DFT results

We ran scalar-relativistic PBE0 on a free pair of neutral carbon and tungsten atoms (collision treated classically, repulsive wall only, lowest state found, as a function of relative translational energy) (remark: not checked against measurements) and found that its momentum-transfer cross section (at 100 eV) is 2.57 Å², its momentum-transfer cross section (at 300 eV) is 1.57 Å², its momentum-transfer cross section (at 1000 eV) is 0.787 Å² and its momentum-transfer cross section (at 3000 eV) is 0.369 Å².
We ran HSE06-D3(BJ)//r2SCAN+rVV10 on the reaction O-SiH(NMe2)2* + NH2 → O-SiH(NMe2)(NMeCH2)* + NH3 (hydrogen abstraction by a radical; following O-H* + SiH(NMe2)3 → O-SiH(NMe2)2* + HNMe2; the grafted Si is bonded to one O of the surface) on SiO2(101) (α-cristobalite, 4.9 single silanols/nm²) (cell area 1.63 nm²) and found that its calculated gap of the thin slab with its surface states (before the step) is 5.27 eV, its highest occupied level of the slab (before the step, relative to vacuum) is -6.13 eV, its lowest unoccupied level of the slab (before the step, relative to vacuum) is -0.86 eV, its calculated gap of the thin slab with its surface states (at the transition state) is 2.76 eV, its calculated gap of the thin slab with its surface states (after the step, with any gaseous product gone) is 3.04 eV and its highest occupied level of the slab (after the step, with any gaseous product gone, relative to vacuum) is -4.19 eV.